orthorhombic Au3Al2 (Pnma, #62), substitutional Cu on the Au site (Cu(Au)) (next to 6 Al and 4 Au), 1-in-24 replacement | DFT-HSE06 | DOS near EF (about ±0.4 eV): 0.190 states/eV per atom
orthorhombic ordered Ge2.5Si4.5C (Pmm2, #25), neutral Cu in an interstitial position (Cu(i)), 32-atom host supercell | DFT (LDA) | DOS near EF (about ±0.4 eV): 0.126 states/eV per atom
tetragonal WPt2Cu (P4/mmm, #123), neutral Cu on the Pt site (Cu(Pt)), 32-atom host supercell | DFT-PBEsol | DOS near EF (about ±0.4 eV): 0.472 states/eV per atom
tetragonal AuCu2In (I-4m2, #119) | SG4 | DOS near EF (about ±0.4 eV): 0.294 states/eV per atom
cubic Sr2HfAlO6 (Fm-3m, #225), neutral vacancy on the Hf sublattice (V(Hf)), 40-atom host supercell | r2SCAN+D3(BJ)+SOC | DOS near EF (about ±0.4 eV): 0.802 states/eV per atom
D022 VAl3, substitutional Rh on the vanadium site (Rh(V)), 1-in-9 replacement | DFT-HSE06 | DOS near EF (about ±0.4 eV): 0.146 states/eV per atom
orthorhombic Cu2GeS3 (Imm2, #44) | SG4 | DOS near EF (about ±0.4 eV): 0.135 states/eV per atom
4H-NbSe2 (P-6m2, #187), substitutional Zn on the Nb site (Zn(Nb)) (site 2 of 3), 1-in-12 replacement | DFT (LDA) | DOS near EF (about ±0.4 eV): 0.768 states/eV per atom
Nb3Ir4Zn (P4/mmm) | SCAN+rVV10 | DOS near EF (about ±0.4 eV): 0.750 states/eV per atom
orthorhombic Fe3PtPd2 (Pmmm, #47), neutral vacancy on the Pd sublattice (V(Pd)), 36-atom host supercell | SOGGA | DOS near EF (about ±0.4 eV): 0.838 states/eV per atom | spin polarization around the Fermi energy: -57.54 % | total magnetic moment per cell: 59.96 μ_B | highest spin moment of any atom: 3.032 μ_B
orthorhombic NbRh (Pmma, #51) | DFT-r2SCAN | DOS near EF (about ±0.4 eV): 0.934 states/eV per atom
YPd5Si (P4/mmm), neutral Pd vacancy (11-fold site), 28-atom cell | DFT-PBEsol | DOS near EF (about ±0.4 eV): 0.186 states/eV per atom
Cu2ZnAlSe4 (I-42m), Pb substituting for Al, 1 in 4 | HISS | DOS near EF (about ±0.4 eV): 0.355 states/eV per atom
orthorhombic TaNb2WP4 (Pmm2, #25), substitutional Hf on the Nb site (Hf(Nb)) (site 2 of 2), 1-in-8 replacement | HISS | DOS near EF (about ±0.4 eV): 0.252 states/eV per atom
monoclinic LaVOSe2 (C2/m, #12), substitutional Mn on the vanadium site (Mn(V)) (12-fold site), 1-in-6 replacement | DFT-r2SCAN | DOS near EF (about ±0.4 eV): 0.251 states/eV per atom | spin polarization around the Fermi energy: 88.18 % | total magnetic moment per cell: 14.13 μ_B | highest spin moment of any atom: 3.658 μ_B
tetragonal Cs2ZnF5 (P4/mmm, #123) | DFT-HSE06 (remark: doubtful: the average over energy may be far from the value at the Fermi level itself, and can even change the other way) | DOS near EF (about ±0.4 eV): 0.424 states/eV per atom
C14 Laves phase TaCo2, substitutional Ga on the Co site (Ga(Co)) (site 2 of 2), 4.17% Ga-doped | DFT-PBEsol | DOS near EF (about ±0.4 eV): 1.347 states/eV per atom | total magnetic moment per cell: 0.000 μ_B | highest spin moment of any atom: 0.000 μ_B
trigonal Ca2MgAg3 (P-3m1, #164), substitutional Hf on the Ca site (Hf(Ca)) (site 2 of 3), 1-in-12 replacement | HISS | DOS near EF (about ±0.4 eV): 0.444 states/eV per atom
rhombohedral Hf6ZrCN6 (R3m, #160) | rev-vdW-DF2 | DOS near EF (about ±0.4 eV): 0.285 states/eV per atom
monoclinic Ni5AuAgIn5 (Cm, #8) | TM | DOS near EF (about ±0.4 eV): 0.503 states/eV per atom
orthorhombic La4PtPd3 (Pmm2, #25), neutral vacancy on the La sublattice (V(La)) (next to 3 Pd and 4 Pt), 32-atom host supercell | DFT-HSE06 | DOS near EF (about ±0.4 eV): 0.610 states/eV per atom
A15 Ta3Sn | r2SCAN+SOC | DOS near EF (about ±0.4 eV): 0.935 states/eV per atom
AlB2-type TaB2, substitutional Se on the B site (Se(B)), 1-in-16 replacement | AM05 | DOS near EF (about ±0.4 eV): 0.360 states/eV per atom
monoclinic TiNi2Al5 (P2/m, #10), substitutional In on the Al site (In(Al)) (site 3 of 4), 1-in-20 replacement | r2SCAN+rVV10 | DOS near EF (about ±0.4 eV): 0.560 states/eV per atom
tetragonal Ti5Se4 (I4/m, #87), substitutional W on the Ti site (W(Ti)) (7-fold site), 1-in-15 replacement | DFT-HSE06 | DOS near EF (about ±0.4 eV): 0.449 states/eV per atom
tetragonal YRh2Sn (P4/mmm, #123) | DFT-r2SCAN | DOS near EF (about ±0.4 eV): 0.576 states/eV per atom
tetragonal RuRh3 (I4/mmm, #139), neutral vacancy on the Ru sublattice (V(Ru)), 32-atom host supercell | DFT-r2SCAN | DOS near EF (about ±0.4 eV): 1.210 states/eV per atom
rhombohedral PdCu6 (R-3m, #166), neutral vacancy on the Pd sublattice (V(Pd)), 28-atom host supercell | r2SCAN+rVV10 | DOS near EF (about ±0.4 eV): 0.293 states/eV per atom
La3RuTe2 (I4/mmm), Ba substituting for La (6-fold site), 1 in 15 | MS-PBEl | DOS near EF (about ±0.4 eV): 0.489 states/eV per atom
orthorhombic Sr2AgZn4Ga3 (C222, #21), substitutional Hg on the Ga site (Hg(Ga)) (5-fold site), 1-in-9 replacement | AM05 | DOS near EF (about ±0.4 eV): 0.402 states/eV per atom
YPdGa2Al4 (P4/mmm) | MGGAC | DOS near EF (about ±0.4 eV): 0.209 states/eV per atom
hexagonal Hf2Cr3Si (P6_3/mmc, #194), substitutional La on the Hf site (La(Hf)), 1-in-12 replacement | DFT-PBEsol | DOS near EF (about ±0.4 eV): 0.881 states/eV per atom